First-principles data

Q: What does HSE06 ΔSCF on r2SCAN+rVV10 geometries give for a surface Hf atom (bonded to 6 O, and to O of the adsorbate; 2.0 Å below the adsorbate-free surface's top heavy atom; one of 2 alike) beside intact adsorbed Hf(OMe)4 on hydroxylated monoclinic HfO$_2$($\bar{1}$11) surface (2.3 terminal OH/nm², 2.3 bridging OH/nm²) (coverage = 0.76/nm2) (remark: its lab check passed, but had no case like this; its calibration, in a metal, may not carry over; a bond of the surface opens; less sure for a transition metal in a compound)?
A: The core-level Hf 4f7/2 binding energy (from the vacuum level of the adsorbate-free surface, calibrated to one measured line) is 21.38 eV.